low-temperature monoclinic BaBiO₃ (P2₁/c, no. 14)
functional: HSE06
theoretical band gap Eg: 0.70 eV